Simulation summary

r2SCAN ΔSCF on r2SCAN+rVV10 geometries run on uncovered (111) face of rhodium, surface Rh atom (bonded to 9 Rh, and to F of the adsorbate; level with the adsorbate-free surface's top heavy atom; one of 6 alike) beside the adsorbed product of the step WF5* → WF4* + F* (earlier: WF6 dissociates at its bond to F), coverage 1.01 per nm² (remark: its lab check passed, but had no case like this; the product may have lower forms) finished: EB(Rh 3d5/2) (EF = 0, calibrated to one experimental line) = 306.86 eV, EB(Rh 3d5/2) − EB(substrate Rh 3d5/2) = -0.35 eV, initial-state component of the Rh 3d5/2 binding energy shift with respect to the substrate line = -0.37 eV, Rh 3d5/2 core-level shift from the substrate line (final-state part only) = 0.02 eV